formula & case & functional & remark & core-level Al 2p3/2 binding energy (from the vacuum level of the adsorbate-free surface, calibrated to one measured line) [eV] \\
\hline
bare α-Al$_{2}$O$_{3}$ (0001) substrate & surface Al atom (bonded to 3 O, and to Cl of the adsorbate; 0.3 Å above the adsorbate-free surface's top heavy atom) beside reacted GeCl4 (split into Cl3Ge (on Al and O) and Cl (on Al)), θ = 0.73 nm⁻² & HSE06 ΔSCF on r2SCAN+rVV10 geometries & its lab check passed, but had no case like this; its calibration, in a metal, may not carry over; other products may be lower & 78.83 \\